First-principles data

We ran WC on the (112̄0) face of B₃P₂As in P3m1, #156 (8.1 Å film) and found that its theoretical lowest direct band-gap energy E_dir is 0.767 eV. When AgInHfS₃ in Cmcm, #63 is calculated with r2SCAN, the theoretical lowest direct band-gap energy E_dir is 1.023 eV. We ran HSEsol on RbScHgBr6 in P312 and found that its theoretical lowest direct band-gap energy E_dir is 3.119 eV. We ran HSE06 on the (100) surface of Be2Zn3SSe4 in I-4m2 (3.8 Å film) and found that its theoretical lowest direct band-gap energy E_dir is 3.554 eV. When Y₂BiSbO₈ in Cmmm, #65 is calculated with mTASK, the theoretical lowest direct band-gap energy E_dir is 1.870 eV. When YInI₆ in C2, #5 is calculated with HSE06+D3, the theoretical lowest direct band-gap energy E_dir is 2.671 eV. When the (112̄0) face of ordered Li₃As₀.₅Sb₀.₅ in P6̄m2, #187 (4.5 Å film) is calculated with r2SCAN, the theoretical lowest direct band-gap energy E_dir is 1.255 eV. We ran r2SCAN on BaTiS4 in C2/c and found that its theoretical lowest direct band-gap energy E_dir is 1.747 eV. We ran HISS on AsSBr in P2₁/m, #11 and found that its theoretical lowest direct band-gap energy E_dir is 2.179 eV. We ran r2SCAN on Pb₃SnS₄ in C2/m, #12 and found that its theoretical lowest direct band-gap energy E_dir is 0.344 eV. When the (100) face of BiAs₃Se₆ in P2₁/m, #11 (21.9 Å film) is calculated with HISS, the theoretical lowest direct band-gap energy E_dir is 1.107 eV. We ran r2SCAN on the (010) face of GaAl₂PSb₂ in Cm, #8 (6.3 Å film) and found that its theoretical lowest direct band-gap energy E_dir is 0.675 eV. When the (010) surface of K5H3F2 in C2/m (7.7 Å film) is calculated with LDA, the theoretical lowest direct band-gap energy E_dir is 2.653 eV. When a film, in (112̄0) orientation, of InAl₂NAs₂ (about 8 Å thick (on the ordered crystal's own axes), with P for the outermost As) is calculated with HISS, the theoretical lowest direct band-gap energy E_dir is 2.020 eV. We ran r2SCAN on the (100) face of Sr₂HfS₄ in Pbam, #55 (7.3 Å film) and found that its theoretical lowest direct band-gap energy E_dir is 1.834 eV. We ran r2SCAN on the (010) face of In₄GaAs₃Sb₂ in Cm, #8 (6.6 Å film) and found that its theoretical lowest direct band-gap energy E_dir is 0.838 eV. We ran HSE06 on the (010) surface of SrCaZnAs2 in Cmc21 (8.2 Å film) and found that its theoretical lowest direct band-gap energy E_dir is 0.964 eV. We ran HISS on MgBiS₂Br in C2/m, #12 and found that its theoretical lowest direct band-gap energy E_dir is 3.494 eV and its hole eff. mass (directional harmonic avg.) is 1.456 m_e. We ran HSE12 on a 2D slab of ZrSnTe₄ in Cmc2₁, #36 (2 layers) and found that its theoretical lowest direct band-gap energy E_dir is 1.194 eV. When a film, in (010) orientation, of Li₂TlCl₃ (about 8 Å thick (on the ordered crystal's own axes), with Rb for the outermost Tl) is calculated with HSE06, the theoretical lowest direct band-gap energy E_dir is 5.316 eV. When the (010) face of ordered Ba₀.₂Sr₀.₈O in C2/m, #12 (7.3 Å film) is calculated with HSE06, the theoretical lowest direct band-gap energy E_dir is 2.775 eV. When the (100) face of Mg₂AgGaS₄ in I4̄2m, #121 (8.5 Å film) is calculated with HSE06, the theoretical lowest direct band-gap energy E_dir is 2.705 eV. When a film, in (100) orientation, of K₂CdGeSe₄ (about 8 Å thick (on the ordered crystal's own axes), with S for the outermost Se) is calculated with PBEsol+D3(BJ), the theoretical lowest direct band-gap energy E_dir is 1.790 eV. We ran HISS on a 2D slab of Sn₃GeSSe₇ in Cm, #8 (2 layers) and found that its theoretical lowest direct band-gap energy E_dir is 1.425 eV and its hole eff. mass (directional harmonic avg.) is 0.305 m_e.